compound  symmetry  method  work function Φ [eV]
Ta3Sn (010)  #63  PBEsol  4.2